Computed values

compound	space group	method	remark	maximum zone-center phonon frequency (no LO-TO splitting) [1/cm]
SnSe2	C2221	r²SCAN	without LO-TO splitting	253